Simulation summary

Task: estimate the PBE result for Li2MgAg (Pmmm) (3 + 3 superlattice).
Answer: enthalpy of formation -0.15 eV per atom

Q: What does r²SCAN give for Ru2Cu2NbTaTi2 (Pmm2) (superlattice period 2 + 2)?
A: The ρ$_{calc}$ is 9.725 g cm⁻³, the mean nearest-neighbour (NN) spacing is 2.646 Å, the unit-cell edge length a is 4.385 Å, the lattice constant b is 6.227 Å, the lattice parameter c is 8.739 Å and the avg. distance from Ru to its 8 NNs is 2.696 Å.

Q: What does SevenNet-l3i5 (machine-learned potential) give for Zn2SeS (Pmn21)?
A: The enthalpy of formation is -0.75 eV per atom.

Q: What does HSE06@PBE give for YLuO$_{3}$ (#164) (superlattice with 4/4 periodicity)?
A: The calculated band gap is 5.88 eV.

Task: estimate the r²SCAN result for Nb$_{4}$CNO$_{2}$ (#166) (superlattice with 1/1 periodicity) (remark: doubtful: it includes the strain energy of another functional's geometry).
Answer: enthalpy of formation -1.39 eV per atom

Task: estimate the vdW-DF-cx result for HfZrCl8 (P2) (1 + 1 superlattice).
Answer: average electron effective mass 4.79 m₀

Q: What does PBE+D3(BJ) give for a nanosheet of CaCl$_{2}$ (parallel-stacked bilayer, Cl on top of Cl)?
A: The unit-cell edge length a is 4.066 Å, the mean nearest-neighbour (NN) spacing is 2.742 Å, the separation of the outermost nuclei along the surface normal is 9.334 Å and the vertical separation of the two layer centers is 6.495 Å.

Task: estimate the PET-MAD-S 1.6 (machine-learned potential) result for Ge$_{4}$S$_{2}$TeSe (#6) (superlattice with 3/3 periodicity) (remark: doubtful: it relaxed to a cell whose proportions differ from the given one's by over 8%).
Answer: enthalpy of formation -0.13 eV per atom

Task: estimate the PBE+D3(BJ) result for a nanosheet of TiS$_{2}$ (bilayer, parallel stacking, S over Ti).
Answer: work function Φ 5.83 eV

Q: What does WC give for cubic MgRbF$_{3}$ (remark: doubtful)?
A: The hole eff. mass (directional harmonic avg.) is 2.607 m₀.

Task: estimate the HSE06 result for Pb$_{2}$FeSe$_{2}$Te (#156).
Answer: calculated band gap 0.00 eV

Q: What does r2SCAN+rVV10 give for a nanosheet of Ga$_{2}$TeSe (bilayer, 180° twist, Te on top of Ga) (remark: doubtful)?
A: The ionisation energy is 5.75 eV.

Q: What does HSE03 give for a nanosheet of PbI$_{2}$ (parallel-stacked bilayer, I on top of I)?
A: The calculated band gap is 2.99 eV.

Measurements on GaP (F-43m) find a hole mass of 0.67 m_e (300 K).
Q: What does PBE give for cubic GaP?
A: The hole eff. mass (directional harmonic avg.) is 0.196 m₀.

Q: What does PBEsol give for HfZrSeSTe2 (Pm) (1 + 1 superlattice)?
A: The mean density of states in a window of roughly ±0.4 eV centred on E$_{F}$ is 0.241 states/eV per atom.

Task: estimate the PET-OMAD-S (machine-learned potential) result for HfMoCN (#156) (superlattice with 1/1 periodicity).
Answer: Debye temperature from elastic constants 544.3 K